a hexagonal barium disilicide(10-11) slab (P6/mmm, no. 191) (11.6-Å-thick slab) was studied in hybrid DFT (HSE06) (remark: doubtful: it includes the strain energy of another functional's geometry), where its surface energy per unit area equals 0.34 J/m^2.

monoclinic Ge3S2I2 (C2/m, no. 12) was studied in r2SCAN+rVV10, where its conduction-band effective mass equals 0.20 m0.

Within PET-OMAD-S (machine-learned potential), the point defect Sr_Y (q = 0) (site 3 of 3) in tetragonal SrY3In4 (P4/mmm, no. 123) (pure-element reservoirs, 32-atom supercell) is found to have a defect formation energy of 0.53 eV.

Within DFT (r2SCAN), Sc3Sn3Si2 (P-62m) is found to have a formation energy of -0.47 eV per atom.